PBE run on ordered Sn0.5Si0.5C (P3m1), (11-20) surface, slab thickness = 8.4 Å finished: ionization potential = 4.85 eV
optB86b-vdW run on vulcanite CuTe, isolated sheet, 2 ML finished: work function = 4.70 eV
r²SCAN run on FeB-type HfSi, v_Hf^{×} center, periodic cell with 32 atoms finished: DOS within ~0.4 eV of E_F = 0.338 states/eV per atom
PBE+D3(BJ) run on ZrSnS2Se2 (P2/m), Cl_Se center, 12.5% Cl-doped, at a (100) biaxial strain of +3% (ordered structure's axes) finished: DOS within ~0.4 eV of E_F = 0.175 states/eV per atom
PBE+D3(BJ) run on HfS2 (P63mc) finished: cell parameter a = 3.609 angstrom, c = 11.64 angstrom, ρ = 6.139 g/cm3, average distance from each atom to its closest neighbor = 2.542 angstrom, average interlayer spacing = 5.819 angstrom; vs experiment: HfS2 (P-3m1): density = 6.03 g/cm³
rev-vdW-DF2 run on GeBi2Sb2Te7 (P3m1), Ti_Sb center (site 2 of 2), site fraction 1/6 finished: cell parameter a = 4.328 angstrom, c = 23.73 angstrom, average of the 6 shortest interatomic distances from the doping site = 2.871 angstrom, relative change in volume per atom = -0.791 %
r²SCAN+D4 run on CdSO4 (Cmcm) (remark: doubtful: it includes the strain energy of another functional's geometry) finished: formation enthalpy = -1.62 eV per atom; vs experiment: CdSO4 (Pmn21): formation enthalpy = -926.17 kJ/mol (298 K)
AM05 run on Pb2SeS (P4/mmm) finished: elastic Debye temperature θ_D = 214.8 K
PBEsol run on HfTe2, isolated sheet finished: work function = 4.78 eV
LDA run on ZrSeTe (P3m1) finished: DOS within ~0.4 eV of E_F = 0.252 states/eV per atom
HSE06 run on BSb, Ge_B center in a sheet, site fraction 1/16 finished: electron affinity (EA) = 4.54 eV
LDA run on TaMoS2Se2 (P-6m2), In_Mo center, site fraction 1/4 finished: DOS within ~0.4 eV of E_F = 0.614 states/eV per atom
PBEsol run on MgCd2ZnS4 (P3m1) (remark: without LO-TO splitting) finished: highest phonon wavenumber at q = 0 (without LO–TO splitting) = 369 1/cm
LDA run on ordered Si0.5Sn0.5 (Imm2), Sn_Si^{×} center (site 2 of 3), periodic cell with 30 atoms finished: average outward displacement of the defect's nearest neighbors = 0.181 angstrom, maximum host-atom displacement Δr_max = 0.185 angstrom
PBE run on 2H-AlP finished: calculated direct gap E_g,dir = 2.343 eV; vs experiment: AlP (phase not stated): smallest direct gap = 3.62 eV (77 K)
vdW-DF run on zinc blende GaN (F-43m), (110) surface, slab thickness = 6.4 Å (remark: doubtful: it includes the strain energy of another functional's geometry) finished: surface energy γ = 1.78 J m-2